DFT results

rev-vdW-DF2 run on bare Al(111), ordered monolayer of the carboxylic acid C13H10O2 (R-COOH → RCOO* + ½ H2, R = biphenyl-4-yl), 4.84 molecules per nm², 2 per cell (remark: not checked against measurements) finished: work function of the uncoated surface = 4.24 eV
optB88-vdW on rev-vdW-DF2 geometries run on bare θ-TaN(0001), ending in Ta, ordered monolayer of the amine C4H11N (R-NH2 → RNH2*, R = butyl), 4.48 molecules per nm², 1 per cell (remark: not checked against measurements; noisy by about 0.05 eV) finished: work function of the uncoated surface = 5.27 eV
r2SCAN+rVV10 on rev-vdW-DF2 geometries run on bare Ir(111), ordered monolayer of the carboxylic acid C13H10O2 (R-COOH → RCOO* + ½ H2, R = biphenyl-4-yl), 3.93 molecules per nm², 2 per cell (remark: not checked against measurements) finished: work function of the uncoated surface = 5.65 eV
optB88-vdW on rev-vdW-DF2 geometries run on (111) face of bare gold, ordered monolayer of the phosphonic acid C18H39O3P (R-PO(OH)2 → RPO3* + H2, R = octadecyl), 4.58 molecules per nm², 1 per cell (remark: not checked against measurements; noisy by about 0.05 eV; without the herringbone reconstruction) finished: work function of the uncoated surface = 5.46 eV
optB88-vdW on rev-vdW-DF2 geometries run on bare Ni(111), ordered monolayer of the amine C4H11N (R-NH2 → RNH2*, R = butyl), 5.5 molecules per nm², 2 per cell (remark: not checked against measurements; noisy by about 0.05 eV) finished: work function of the uncoated surface = 5.38 eV
rev-vdW-DF2 run on bare Ti(0001), ordered monolayer of the phosphonic acid C12H27O3P (R-PO(OH)2 → RPO3H* + ½ H2, R = dodecyl), 4.49 molecules per nm², 1 per cell (remark: not checked against measurements; r2SCAN+rVV10's magnetism here may be an artefact) finished: work function of the uncoated surface = 4.60 eV
rev-vdW-DF2 run on pristine RuO2(110), ordered monolayer of the thiol C6H6S (R-SH → RS* + H*, R = phenyl, H* on a surface anion), 3.4 molecules per nm², 2 per cell (remark: not checked against measurements; r2SCAN+rVV10's magnetism here may be an artefact) finished: work function of the uncoated surface = 5.68 eV